Calculated properties

| compound | symmetry | system | theory | remark | result |
|---|---|---|---|---|---|
| Cs2BiF6 | Fm-3m | (111) surface, 10.7 Å film | PBEsol | - | surface energy 0.05 J/m² |
| Ca2Au4AgAl3 | P-4m2 | - | BEEF-vdW | - | density of states N(E) averaged over approximately EF ± 0.4 eV 0.420 states/eV per atom |
| MgMnBi2S4Br2(110) surface | C2/m, monoclinic | 11.1 Å thick film | HSE06 | not the ground state | magnetic moment 0.50 μB/atom |
| W3ZrS6Te2 | Imm2, orthorhombic | - | rVV10 | - | density of states N(E) averaged over approximately EF ± 0.4 eV 0.440 states/eV per atom |
| CaMg2Ir(010) surface | Cmcm, orthorhombic | 10.2 Å thick film | r2SCAN+SOC | doubtful | density of states N(E) averaged over approximately EF ± 0.2 eV 0.487 states/eV per atom |
| Ag3Bi3ZrS8 | R-3m, rhombohedral | - | B1WC | - | calculated Eg 1.50 eV |
| Y3Au2Ge4 | C2/m | (110) surface, 8.0 Å film | r2SCAN | - | surface energy 0.96 J/m² |
| Cd2Hg4Se3Te3 | Cm, monoclinic | neutral Se-on-Te antisite (next to 1 Cd and 3 Hg), supercell size: 36 atoms, reference: pure elements | PET-MAD-S 1.6 (machine-learned potential) | - | defect formation energy -0.16 eV |
| TiNb3CN3 | Pm-3m | neutral C vacancy, 32-atom cell, from the pure elements | r2SCAN | doubtful | defect formation energy -0.10 eV |
| C14 Laves phase ScTc2 | P63/mmc, hexagonal | - | LDA | doubtful: it includes the strain energy of another functional's geometry | E_form -0.28 eV atom⁻¹ |
| SrAu2ZnSn | I-4m2 | (100) surface, 6.6 Å film | HSE06 | - | calculated Eg 0.00 eV |
| Fe5CoPd4 | Pmmm | - | HSE06 | - | largest on-site spin moment 3.547 μB |